First-principles data

At the r²SCAN level, the (100) surface of GdVO4 in I41/amd (3.6 Å film) shows a total magnetic moment per atom of 1.17 μB per atom. According to GGA-PBEsol, CuAgMnSiS4 in I-4 has a total magnetic moment per atom of 0.62 μB per atom. At the HISS level, monoclinic NiRhCo8Pt in Cm (remark: doubtful: the run may have ended in a false, metastable or unconverged electronic or spin state) shows a total magnetic moment per atom of 1.64 μB per atom. According to r²SCAN+D3(BJ)-ATM, trigonal NaLiCuF6(11-20) surface in P312 (d_slab = 10.1 Å) has a total magnetic moment per atom of 0.18 μB per atom. According to GGA-PBEsol, the (100) surface of TmNi2P2 in I4/mmm (3.8 Å film) has a total magnetic moment per atom of 0.27 μB per atom. At the HSE12 level, an atomically thin sheet of rhombohedral MnGeTe3 in R-3 (1 ML) shows a total magnetic moment per atom of 0.80 μB per atom. At the GGA-PBEsol level, Fe5CoPdPt3 in Pmm2 shows a total magnetic moment per atom of 1.70 μB per atom. According to r²SCAN, monoclinic TiTaO4(001) surface in P21/c (d_slab = 10.1 Å) has a total magnetic moment per atom of 0.17 μB per atom. At the HSE level, Zn2Cr3O8 in C2/m shows a total magnetic moment per atom of 0.46 μB per atom. At the HISS level, rhombohedral CsCrSe2(11-20) surface in R-3m (d_slab = 9.6 Å) shows a total magnetic moment per atom of 0.75 μB per atom. At the HSE level, a (110) film of Ta2S3 (about 11 Å thick, with Mo for the outermost Ta) shows a total magnetic moment per atom of 0.05 μB per atom. At the r²SCAN level, tetragonal MgCo3Al2(110) surface in P4/mmm (d_slab = 4.0 Å) shows a total magnetic moment per atom of 0.73 μB per atom.